DFT-PBEsol gives rock-salt SbSn (Fm-3m, cubic) (biaxial ε∥ = +2%, (001) plane) a N(E) within ~0.2 eV of EF of 0.485 states/eV per atom, a ⟨vF⟩ of 12.72 10⁵ m/s, an elastic strain energy of 9.652 meV/atom and an average in-plane stress (tensile positive) of 2.821 GPa.
DFT-PBE gives Ge3LaRh (I4mm, tetragonal) a N(E) within ~0.2 eV of EF of 0.326 states/eV per atom.
r2SCAN+D3(BJ) gives MoReS4 (Pm, monoclinic) (+1% strain applied along the [100] axis) a N(E) within ~0.2 eV of EF of 0.505 states/eV per atom, an elastic strain energy of 0.798 meV/atom and a uniaxial stress (tension positive) of 1.392 GPa.
DFT-PBEsol gives SmScIr4 (F-43m) a N(E) within ~0.2 eV of EF of 2.084 states/eV per atom, a spin polarisation near the Fermi level of 73.73 % and a maximum atom-resolved spin moment of 5.266 μ_B.
DFT-PBE predicts that NbOTe (Pmn21) has a N(E) within ~0.2 eV of EF of 0.637 states/eV per atom.
DFT-PBEsol predicts that FeZr2 (I4/mcm, tetragonal) (+1% strain applied along the [100] axis) has a N(E) within ~0.2 eV of EF of 1.017 states/eV per atom, an elastic strain energy of 0.426 meV/atom and a uniaxial stress (tension positive) of 0.688 GPa.
DFT-r2SCAN predicts that Heusler AlFe2Mn (remark: not the ground state; doubtful) has a N(E) within ~0.2 eV of EF of 1.114 states/eV per atom and a spin polarisation near the Fermi level of -41.36 %.
revPBE gives a two-dimensional (2D) nanosheet of HfTe4W (constrained to the WMoTe4 lattice) a N(E) within ~0.2 eV of EF of 0.638 states/eV per atom.
DFT-PBE predicts that NiAs-type SnCu (P63/mmc) (at 3 GPa) has a N(E) within ~0.2 eV of EF of 0.335 states/eV per atom and a ⟨vF⟩ of 11.52 10⁵ m/s.
DFT-PBEsol predicts that CSi (P-6m2, hexagonal) has a N(E) within ~0.2 eV of EF of 0.284 states/eV per atom, a ⟨vF⟩ of 10.82 10⁵ m/s and an energy difference ΔE with respect to the P3m1 phase of 1235 meV/atom.
DFT-PBE gives a two-dimensional (2D) nanosheet of NbSSe (biaxial in-plane strain ε = -0.75%) a N(E) within ~0.2 eV of EF of 0.913 states/eV per atom, an elastic strain energy of 1.952 meV/atom and a mean normal membrane stress (tension positive) of -1.022 N/m.
DFT-PBE gives CoCu4NiSn2 (Amm2, orthorhombic) (-1.2% strain applied along the [001] axis) a N(E) within ~0.2 eV of EF of 0.573 states/eV per atom, an elastic strain energy of 0.954 meV/atom and a uniaxial stress (tension positive) of -1.583 GPa.
PW91 gives ordered Ta0.5Nb0.5Al3 (C2/m, monoclinic) (at 2 GPa) a N(E) within ~0.2 eV of EF of 0.132 states/eV per atom.
DFT-PBEsol gives Cu3LaPt2 (P6/mmm, hexagonal) (+0.8% strain applied along the [1-100] axis) a N(E) within ~0.2 eV of EF of 0.276 states/eV per atom, an elastic strain energy of 0.372 meV/atom and a uniaxial stress (tension positive) of 1.146 GPa.
DFT-PBEsol gives FeCoNi2 (I-4m2) a N(E) within ~0.2 eV of EF of 1.067 states/eV per atom, a ⟨vF⟩ of 2.499 10⁵ m/s, a spin polarisation near the Fermi level of -67.57 % and a maximum atom-resolved spin moment of 2.651 μ_B.
DFT-PBEsol gives CoNi3Si4 (R3, rhombohedral) a N(E) within ~0.2 eV of EF of 0.303 states/eV per atom.